- hydroxylated monoclinic ZrO2(-111) surface (4.5 bridging OH/nm²), C atom (in C2F3O2; bonded to 2 O and C) of the adsorbed product of the step OH* + CF3COOH → O2CCF3* + H2O, coverage = 0.75/nm2: r2SCAN on r2SCAN+rVV10 geometries (remark: the product may have lower forms) ground-state Bader charge of C 1.78 e
- gas-phase reaction CH3C(O)OH + SiF(OSiH3)3 → HF + Si(OSiH3)3(OC(O)(CH3)), second reactant: a molecular model of a fluoride; surface modeled: silica: r2SCAN-D4//ωB97X-D3(BJ) (remark: not checked against measurements; the saddle lies below the separated products) ΔH‡ (298 K, singlet path, vs. separated reactants) 36.3 kJ/mol
- the gas-phase reaction RhCp(CO)(PEt3) → RhCp(PEt3) + CO: a collision-limit estimate on r2SCAN-D4//PBE0-D3(BJ) (remark: not checked against measurements; a ground state's spin is unsure) log10 of the upper limit to the high-pressure-limit rate constant (s⁻¹) at 200 °C -12.7, log10 of the upper limit to the high-pressure-limit rate constant (s⁻¹) at 300 °C -7.3, log10 of the upper limit to the high-pressure-limit rate constant (s⁻¹) at 400 °C -3.6
- clean molybdenum (110) versus OH-terminated amorphous Ta2O5 (4.7 OH/nm²), initial uptake of MoO2Cl2 after the inhibitor butylphosphonic acid (100 Pa; a full layer wherever it stays), under 10 Pa of precursor: transition-state theory on optB88-vdW//r2SCAN+rVV10 (no better than guessing on published processes) (remark: r2SCAN+rVV10 missed its lab check on sticking probabilities; first steps on ideal surfaces, not a film's selectivity; one patch of a glass that a learned potential made; the slab has a lower form; this approach missed its lab check on selectivity) decadic logarithm of the uptake rate ratio r(Mo(110))/r(Ta2O5) at 250 °C -17.7
- gaseous In(SiMe3)3: PBE0-D3(BJ) In-Si bond distance, center to ligand 2.600 Å, IAO charge on the central In 0.10 e, Bader partial charge on the In centre 0.34 e
- amorphous Ru50Ta50 with one Ta atom replaced by B, site average: PBEsol on r2SCAN geometries (remark: not checked against measurements; a learned potential made the glass; only 2 sites gave a value) E_f of the substitutional defect relative to bulk B and bulk Ta 1.07 eV
- H3O⁺-promoted acid hydrolysis of the B–O bond of the B(OH)2–OSi(OH)3 cluster in water (model of borosilicate glass), associative pathway, 3 additional explicit waters, etchant concentration 1 mol/L: ωB97M-V/SMD//B3LYP-D4 (remark: this method missed its lab check; probably too high, as the hydronium must stay beside the bond) electronic energy ΔE of the product complex referenced to the free reactants -39.1 kJ/mol
- a single Au adatom at an A step (with a square microfacet) of Al(111): transition-state theory on PBEsol with r2SCAN+rVV10's prefactor (remark: the same calculation in r2SCAN+rVV10 missed its lab check on barriers) ledge-diffusion hop rate per path along the step bottom at 25 °C 17000 s⁻¹, ledge-diffusion hop rate per path along the step bottom at 100 °C 740000 s⁻¹, ledge-diffusion hop rate per path along the step bottom at 250 °C 5.5e+07 s⁻¹, ledge-diffusion hop rate per path along the step bottom at 400 °C 6e+08 s⁻¹
- zinc-blende GaP (F-43m), vacancy of Ga next to a vacancy of P, charge +1, spin 1/2, about Cs symmetry, nucleus: P with 4 Ga at 2.36 to 2.38 Å, 3.84 Å from the atom with the most spin: PBEsol on HSE06 geometries (remark: the isotropic part lacks core polarization; in a test radical the isotropic part was over 25% off the all-electron value) isotropic ³¹P hyperfine coupling constant 27.7 MHz, ³¹P dipolar HFC A_dip (A∥ = A_iso + 2A_dip) 16.5 MHz
- iridium (Ir) (Fm-3m, no. 225), substitutional Y on the Ir site at the maximum of the generalized stacking fault energy (GSFE) curve for 1/6[11-2] slip on the (111) plane: PBEsol on r2SCAN geometries (remark: not checked against measurements) ΔE_seg (site adjacent to the fault plane, nearest position, negative = segregation favored) -0.454 eV
- the reaction RhF6* + Al* → RhF5* + AlF* on Al/Rh-terminated RhAl(110): RPBE//rev-vdW-DF2 (remark: this method puts whole depositions too far uphill) ΔE_rxn (species adsorbed separately) -4.83 eV
- gas-phase electron-impact dissociative ionization TiOF2 + e⁻ → O⁺ + TiF2 + 2e⁻: r2SCAN-D4//ωB97X-D3(BJ) (remark: not checked against measurements) E_th (thermochemical, 0 K) 20.64 eV
- clean Cu(111) surface after addition of 1.5 F/nm², recoil ejection of CuF from the surface, kick along the outward normal to the group CuF as a whole with ligands that it shared with its neighbours, which has 9 Cu-Cu and 2 F-Cu bonds to the surface and whose Cu lies 1.40 Å below the highest atom, 0.66 nm² cell at 0 K, one trajectory after a recoil of 5.423 eV: r2SCAN molecular dynamics (remark: may be off, as the trajectory didn't conserve energy well) pull-back force on CuF at 15.36 fs 1.66 eV/Å, pull-back force on CuF at 30.81 fs 1.64 eV/Å, pull-back force on CuF at 47.17 fs 1.45 eV/Å, pull-back force on CuF at 66.33 fs 1.48 eV/Å, pull-back force on CuF at 89.22 fs 1.09 eV/Å, pull-back force on CuF at 115.37 fs 0.60 eV/Å
- a parallel bilayer of WSi2N4 on MoSi2N4 in AbBcBbA BcCaCcB stacking, sites lettered from the bottom, anions in capitals, strained to a common lattice: rev-vdW-DF2 (remark: not checked against measurements) Δφ (electrostatic potential in vacuum, above minus below) 138.8 mV, wavenumber of the rigid-layer shear mode 16.2 cm⁻¹, interlayer breathing mode of rigid layers 30.0 cm⁻¹
- rhodium metal (Rh) (Fm-3m, no. 225), freestanding (110) thin film (t = 1.35 nm), 10 ML, T = 300 K, I ∥ [001]: RPBE on rescaled r2SCAN geometries (remark: not checked against measurements; functionals differ widely on its moments) ballistic conductance per unit width for a Fermi level shift of -0.2 eV 23.4 G₀/nm, ballistic conductance per unit width for a Fermi level shift of -0.1 eV 23.4 G₀/nm, ballistic conductance per unit width for a Fermi level shift of +0.1 eV 25.7 G₀/nm, ballistic conductance per unit width for a Fermi level shift of +0.2 eV 29.0 G₀/nm
- Si-N bond breaking by acid hydrolysis (H3O⁺ in water, Si3N4 cluster model Si(OH)3-N(SiH3)2), associative pathway, 3 additional explicit waters, etchant concentration 1 mol/L: r2SCAN-D4/SMD//B3LYP-D4 (remark: this method missed its lab check; ωB97M-V's Si-N barriers are far below those from measured etch rates) effective activation Gibbs energy at 25 °C (maximum rise above the lowest preceding minimum, reactants included) 71.9 kJ/mol, base-10 logarithm of the per-bond Eyring rate in s⁻¹ at 25 °C and an etchant concentration of 1 mol L⁻¹ 0.2
- clean Si(001)-2×1 with +1.5% in-plane biaxial strain, reaction N (adatom) + Si (top layer) → N (top layer) + Si (adatom) (an adatom's exchange into the top layer), slab model with a 2.44 nm² lateral cell: transition-state theory on RPBE//r2SCAN+rVV10 (remark: not checked against measurements; its electronic state is in doubt) common logarithm of the reaction rate constant over the barrier (s⁻¹) at T = 400 °C 5.0, common logarithm of the reaction rate constant over the barrier (s⁻¹) at T = 600 °C 6.9, common logarithm of the reaction rate constant over the barrier (s⁻¹) at T = 800 °C 8.0, common logarithm of the reaction rate constant over the barrier (s⁻¹) at T = 1000 °C 8.8
- InGaZnO4 (amorphous, quench rate = 3 K/ps), O atom (bonded to 2 In, 1 Ga and 1 Zn; to 1 In, 1 Ga and 1 Zn without the defect; 3.52 Å from the defect) at an O vacancy holding two H (charge +2; as one H on metal and a hydroxyl; the missing O was bonded to 1 In, 1 Ga and 1 Zn; nearest metals In at 2.0 Å, Ga at 2.0 Å, Zn at 2.5 Å, Zn at 2.9 Å and Ga at 2.9 Å): LAK on r2SCAN geometries (remark: such values missed their lab check; a learned potential made the glass) C_Q(¹⁷O) 1.66 MHz
- bare TiN(100) versus methylated amorphous SiO2 (a model of SiOCH), with 2.8 Si-CH3 and 1.4 OH per nm², initial uptake of bis(ethylcyclopentadienyl)ruthenium after the inhibitor butylphosphonic acid (100 Pa; a layer with a one-molecule gap in each cell wherever it stays, which leaves SiOCH with none), precursor at 10 Pa: transition-state theory on optB88-vdW//r2SCAN+rVV10 (no better than guessing on published processes) (remark: r2SCAN+rVV10 missed its lab check on sticking probabilities; first steps on ideal surfaces, not a film's selectivity; one patch of a glass that a learned potential made; the slab may have a lower form; this approach missed its lab check on selectivity; uptake on SiOCH may be too high; uptake on TiN(100) may be too low) log10(rate on TiN(100) / rate on SiOCH) at 250 °C -46.6, log10(rate on TiN(100) / rate on SiOCH) at 350 °C -39.9
- [GaCl3(H2O)](aq), tetrahedral geometry, singlet state: B3LYP-D4/C-PCM with no outer waters bond distance between Ga and Cl 2.187 Å, Ga–O_w bond distance 1.991 Å
- hydrogenated amorphous carbon (a-C:H) with 36% H (modelled as C96H54), one NH3 molecule, at one cell's bottleneck, in a ring of 26 C atoms, centred 1.48 Å from the nearest atom of the undisturbed glass, closest contact N to H 1.78 Å: r2SCAN+rVV10 (remark: the glass is a bond-switching model; for the intact gas, which may also react with the glass) jump length across the barrier 6.6 Å, max. net displacement of a matrix atom in the diffusion jump 0.2 Å, single-hop migration barrier from the shallower site (coarser settings) 2.32 eV, single-hop migration barrier from the deeper site (coarser settings) 2.88 eV
- pair of neutral Se and Rh atoms in vacuum, putative electronic ground state: scalar-relativistic r2SCAN ε_HOMO(R = 0.7 Å) -4.99 eV, ε_HOMO(R = 0.8 Å) -5.48 eV, ε_HOMO(R = 0.9 Å) -5.30 eV, ε_HOMO(R = 1 Å) -4.66 eV, ε_HOMO(R = 1.1 Å) -5.06 eV, ε_HOMO(R = 1.2 Å) -4.95 eV
- hafnium atom replacing molybdenum in a free-standing 2H-MoSe2 monolayer: HSE06 (remark: such values missed their lab check) ε(0/+) − E_v -0.01 eV, E_c − ε(0/+) 1.98 eV, CTL (+1/0) w.r.t. vacuum -5.73 eV, ε(-/0) − E_v 0.76 eV, E_c − ε(-/0) 1.21 eV, CTL (0/-1) w.r.t. vacuum -4.96 eV
- a-Ga2O3, O atom (bonded to 4 Ga; 2.82 Å from the defect) at an O vacancy (charge +2; the missing O was bonded to 3 Ga; nearest metals Ga at 1.9 Å, Ga at 2.1 Å, Ga at 2.3 Å, Ga at 3.0 Å and Ga at 3.1 Å): r²SCAN (remark: not checked against measurements; a learned potential made the glass; includes a lasting rearrangement of the glass; without the cell's charged background, about 0.2 eV higher per unit of positive charge; with the core hole its sign may differ) initial-state contribution to the O 1s binding energy shift from the average over O atoms in the defect-free film 0.76 eV, initial-state contribution to the O 1s binding energy shift, referenced to the same atom with no defect present 0.34 eV